Computed values

compound & method & remark & per-path rate constant for interlayer hopping down the step at 25 °C [s⁻¹] & per-path rate constant for interlayer hopping down the step at 100 °C [s⁻¹] & per-path rate constant for interlayer hopping down the step at 250 °C [s⁻¹] & per-path rate constant for interlayer hopping down the step at 400 °C [s⁻¹] \\
\hline
Sn monomer at an A step (square microfacet) on Ag(111) & transition-state theory on r²SCAN+rVV10 & this method missed its lab check on barriers & 2800 & 160000 & 1.5e+07 & 1.8e+08 \\
single antimony adatom at a close-packed step of Rh(100) & transition-state theory on r²SCAN+rVV10 with PBEsol's prefactor & this method missed its lab check on barriers; the program warned about an electronic state; the slab's magnetism may be an artefact & 1.7e-12 & 1.2e-07 & 0.043 & 51 \\
single Nb adatom at a close-packed step of fcc Co(100) & transition-state theory on RPBE & the same calculation in r2SCAN+rVV10 missed its lab check on barriers; the adatom is metastable, as it's lower once it enters or rearranges the surface & 5e-08 & 0.00043 & 13 & 4100 \\
a single Ti adatom at an A step (with a square microfacet) of Re(0001) & transition-state theory on PBEsol with r²SCAN+rVV10's prefactor & the same calculation in r2SCAN+rVV10 missed its lab check on barriers & 3.5 & 870 & 470000 & 1.5e+07 \\
single Al adatom at an A-type step on Al(111) with Mg in every other edge site & transition-state theory on PBEsol with r²SCAN+rVV10's prefactor & the same calculation in r2SCAN+rVV10 missed its lab check on barriers; the adatom is metastable, as it's lower once it enters or rearranges the surface; the added element's arrangement is assumed & 0.82 & 360 & 370000 & 1.7e+07 \\
single ruthenium adatom at a close-packed step of Au(100) & transition-state theory on RPBE with r²SCAN+rVV10's prefactor & the same calculation in r2SCAN+rVV10 missed its lab check on barriers; the adatom is metastable, as it's lower once it enters or rearranges the surface & 1.3e-08 & 0.00017 & 8.8 & 3600 \\
a single Co adatom at an A step (with a square microfacet) of Ru(0001) & transition-state theory on RPBE with PBEsol's prefactor & the same calculation in r2SCAN+rVV10 missed its lab check on barriers & 2500 & 170000 & 2.2e+07 & 3.2e+08 \\